Simulation summary

With r2SCAN ΔSCF on HSE06 geometries, we obtain for a Si atom (bonded to 3 O at 1.62 to 1.68 Å and 1 Si at 2.48 Å; 1.3 Å from the defect's centre; 3.9 Å into the amorphous SiO2 from the interface) at an O vacancy (charge 0; 5.1 Å into the amorphous SiO2 from the interface) in a stack of SiO₂/Si₃N₄ (remark: atoms' shifts narrowly missed their lab check; one small model of the interface; the frozen core made Si's shifts 12% too large in test molecules) a core-level Si 2p binding-energy shift (relative to the same atom without the defect) of -0.64 eV.
Calculations on a Si atom (bonded to 3 C at 1.99 to 2.00 Å; 0.0 Å from the defect's centre; at the interface) at a Si dangling bond (backed by three C) (charge -1; at the interface) in a stack of SiO₂ film on (1-100)-oriented 4H-SiC with PBEsol ΔSCF on HSE06 geometries (remark: atoms' shifts narrowly missed their lab check; one small model of the interface; the frozen core made Si's shifts 12% too large in test molecules) yield a core-level Si 2p binding-energy shift (relative to the same atom without the defect) of -1.88 eV, an initial-state part of the Si 2p shift (relative to the same atom without the defect) of -1.52 eV and a final-state (screening) part of the Si 2p shift (relative to the same atom without the defect) of -0.36 eV.
With PBEsol ΔSCF on HSE06 geometries, we obtain for a Si atom (bonded to 4 O at 1.58 to 1.64 Å; 3.9 Å from the defect's centre; 0.5 Å into the amorphous SiO2 from the interface) at interstitial H (charge +1; 1.0 Å into the amorphous SiO2 from the interface) in a stack of orthorhombic Hf0.5Zr0.5O2(100) on amorphous SiO2 (remark: atoms' shifts narrowly missed their lab check; one small model of the interface; the alloy is an ordered stand-in; the frozen core made Si's shifts 12% too large in test molecules) a core-level Si 2p binding-energy shift (relative to the mean line inside the amorphous SiO2 without the defect) of -0.57 eV, an initial-state part of the Si 2p shift (relative to the mean line inside the amorphous SiO2 without the defect) of -0.04 eV and a final-state (screening) part of the Si 2p shift (relative to the mean line inside the amorphous SiO2 without the defect) of -0.53 eV.
Calculations on a Si atom (bonded to 1 N at 1.87 Å and 3 Si at 2.42 to 2.45 Å; bonded to the added N; 1.8 Å into the Si from the interface) at a Si dangling bond (backed by three Si, a centre of the Pb family) with N in place of the Si (charge 0; 0.8 Å into the Si from the interface) in a stack of Si4O5N2 on Si(001) with r2SCAN ΔSCF on HSE06 geometries (remark: atoms' shifts narrowly missed their lab check; one small model of the interface; the frozen core made Si's shifts 12% too large in test molecules) yield a core-level Si 2p binding-energy shift (relative to the mean line inside the Si without the defect) of 1.03 eV.
With r2SCAN ΔSCF, we obtain for a Si dopant on an Al site neighboring an O-site vacancy (SiAl–VO) in rhombohedral lanthanum aluminate in R-3c (charge +1, atom: Si with 5 O at 1.81 to 1.83 Å, part of the defect) (remark: such values missed their lab check; the frozen core may make Si's shifts 10 to 20% too large) a core-level Si 2p binding-energy shift (relative to Si on Al's site at charge +1) of -1.08 eV, an initial-state part of the Si 2p shift (relative to Si on Al's site at charge +1) of -0.38 eV and a final-state (screening) part of the Si 2p shift (relative to Si on Al's site at charge +1) of -0.70 eV.
With PBEsol ΔSCF on HSE06 geometries, we obtain for a Si atom (bonded to 3 Si at 2.35 to 2.42 Å; 3.5 Å from the defect's centre; 6.8 Å into the Si from the other interface) at a Si vacancy (charge -2; 8.6 Å into the Si from the interface) in a stack of SiO2 on Si(110) (remark: atoms' shifts narrowly missed their lab check; one small model of the interface; the frozen core made Si's shifts 12% too large in test molecules) a core-level Si 2p binding-energy shift (relative to the same atom without the defect) of -0.92 eV, an initial-state part of the Si 2p shift (relative to the same atom without the defect) of -0.76 eV and a final-state (screening) part of the Si 2p shift (relative to the same atom without the defect) of -0.16 eV.
With PBEsol ΔSCF on r2SCAN geometries, we obtain for a Mg dopant on a Si site neighboring a Si antisite on the N site (MgSi–SiN) in β-silicon nitride (charge -1, on the N site with 3 Si at 1.73 Å, atom: Si with 2 N at 2.11 to 2.71 Å, 2 Si at 2.18 to 2.19 Å and 1 Mg at 2.50 Å, part of the defect) (remark: such values missed their lab check; the frozen core may make Si's shifts 10 to 20% too large) a core-level Si 2p binding-energy shift (relative to the perfect crystal) of -3.91 eV.
Calculations on a Si atom (bonded to 4 N at 1.71 to 1.76 Å; 3.2 Å from the defect's centre; 4.7 Å into the amorphous Si3N4 from the interface) at an N vacancy (charge +1; 3.6 Å into the amorphous Si3N4 from the interface) in a stack of Si₃N₄-on-silicon system with (111) substrate orientation with HSE06 ΔSCF (remark: atoms' shifts narrowly missed their lab check; one small model of the interface; atoms move off their sites; the frozen core made Si's shifts 12% too large in test molecules) yield a core-level Si 2p binding-energy shift (relative to the same atom without the defect) of 0.54 eV.
Calculations on a Si atom (bonded to 2 Ge at 2.39 Å and 1 Si at 2.48 Å; 2.0 Å from the defect's centre; 4.9 Å into the Si0.5Ge0.5 from the interface) at a Si vacancy (charge 0; 3.5 Å into the Si0.5Ge0.5 from the interface) in a stack of coherent epitaxial Si₀.₅Ge₀.₅ film on Si(001) with r2SCAN ΔSCF on HSE06 geometries (remark: atoms' shifts narrowly missed their lab check; one small model of the interface; the frozen core made Si's shifts 12% too large in test molecules) yield a core-level Si 2p binding-energy shift (relative to the mean line inside the Si0.5Ge0.5 without the defect) of 0.01 eV.
Calculations on a Si atom (bonded to 3 N at 1.71 to 1.75 Å; 1.8 Å from the defect's centre; 1.6 Å into the amorphous Si3N4 from the interface at the metal face (0001) of Al0.25Ga0.75N) at an N vacancy (charge +1; 1.2 Å into the amorphous Si3N4 from the interface at the metal face (0001) of Al0.25Ga0.75N) in a stack of Si₃N₄/Al₀.₂₅Ga₀.₇₅N system (polar Al₀.₂₅Ga₀.₇₅N orientations) with r2SCAN ΔSCF on HSE06 geometries (remark: atoms' shifts narrowly missed their lab check; one small model of the interface; the frozen core made Si's shifts 12% too large in test molecules) yield a core-level Si 2p binding-energy shift (relative to the same atom without the defect) of 0.46 eV.
Calculations on a Si atom (bonded to 3 N at 1.75 to 1.83 Å and 1 Si at 2.57 Å; 1.3 Å from the defect's centre; 3.3 Å into the amorphous Si3N4 from the interface at the N face (000-1) of GaN) at an N vacancy (charge +1; 4.0 Å into the amorphous Si3N4 from the interface at the N face (000-1) of GaN) in a stack of Si3N4 on the polar faces of GaN with HSE06 ΔSCF (remark: atoms' shifts narrowly missed their lab check; one small model of the interface; the frozen core made Si's shifts 12% too large in test molecules) yield a core-level Si 2p binding-energy shift (relative to the same atom without the defect) of 0.58 eV.
Calculations on a Si dopant on an Al site neighboring an Y dopant on an Al site (SiAl–YAl) in wurtzite aluminum nitride in P6₃mc (charge +1, atom: Si with 4 N at 1.73 to 1.79 Å, part of the defect) with r2SCAN ΔSCF (remark: such values missed their lab check; the frozen core may make Si's shifts 10 to 20% too large) yield a core-level Si 2p binding-energy shift (relative to Si on Al's site at charge +1) of -0.15 eV, an initial-state part of the Si 2p shift (relative to Si on Al's site at charge +1) of -0.15 eV and a final-state (screening) part of the Si 2p shift (relative to Si on Al's site at charge +1) of 0.00 eV.
With PBEsol ΔSCF on HSE06 geometries, we obtain for a Si atom (bonded to 1 O at 1.69 Å and 3 Si at 2.34 to 2.54 Å; 1.3 Å from the defect's centre; 0.5 Å into the Si from the Si/SiO2 interface at the channel's lower face) at an O vacancy (charge 0; 0.2 Å into the Si from the Si/SiO2 interface at the channel's lower face) in a stack of HfO₂/SiO₂ bilayer on (001) silicon (remark: atoms' shifts narrowly missed their lab check; one small model of the interface; the frozen core made Si's shifts 12% too large in test molecules) a core-level Si 2p binding-energy shift (relative to the same atom without the defect) of -0.59 eV, an initial-state part of the Si 2p shift (relative to the same atom without the defect) of -0.17 eV and a final-state (screening) part of the Si 2p shift (relative to the same atom without the defect) of -0.42 eV.
With PBEsol ΔSCF on HSE06 geometries, we obtain for a Si atom (bonded to 3 O at 1.59 Å and 1 Cl at 2.12 Å; bonded to the added Cl; 1.8 Å into the amorphous SiO2 from the interface) at an O vacancy with added Cl (charge +1; 0.4 Å into the amorphous SiO2 from the interface) in a stack of amorphous SiO2 on amorphous InGaZnO4 (model 2) (remark: atoms' shifts narrowly missed their lab check; one small model of the interface; includes a wider rearrangement of the stack; the frozen core made Si's shifts 12% too large in test molecules) a core-level Si 2p binding-energy shift (relative to the same atom without the defect) of 0.75 eV, an initial-state part of the Si 2p shift (relative to the same atom without the defect) of 0.87 eV and a final-state (screening) part of the Si 2p shift (relative to the same atom without the defect) of -0.12 eV.
Calculations on a Si atom (bonded to 1 P at 2.29 Å and 3 Si at 2.36 to 2.44 Å; bonded to the added P; 1.7 Å into the Si from the interface) at a Si dangling bond (backed by three Si) with P in place of the Si (charge 0; 0.7 Å into the Si from the interface) in a stack of Al₂O₃-on-silicon system with (001) substrate orientation with PBEsol ΔSCF on HSE06 geometries (remark: atoms' shifts narrowly missed their lab check; one small model of the interface; the frozen core made Si's shifts 12% too large in test molecules) yield a core-level Si 2p binding-energy shift (relative to the mean line inside the Si without the defect) of 0.42 eV, an initial-state part of the Si 2p shift (relative to the mean line inside the Si without the defect) of 0.41 eV and a final-state (screening) part of the Si 2p shift (relative to the mean line inside the Si without the defect) of 0.01 eV.
Calculations on a Si atom (bonded to 4 O at 1.59 to 1.83 Å; 2.3 Å from the defect's centre; 2.2 Å into the amorphous SiO2 from the interface) at an O vacancy (charge +2; 3.1 Å into the amorphous SiO2 from the interface) in a stack of non-crystalline Al₂O₃ layer over a non-crystalline SiO₂ underlayer with PBEsol ΔSCF on HSE06 geometries (remark: atoms' shifts narrowly missed their lab check; one small model of the interface; atoms move off their sites; the frozen core made Si's shifts 12% too large in test molecules; not converged with the cell's size) yield a core-level Si 2p binding-energy shift (relative to the mean line inside the amorphous SiO2 without the defect) of 1.80 eV and an initial-state part of the Si 2p shift (relative to the mean line inside the amorphous SiO2 without the defect) of 1.95 eV.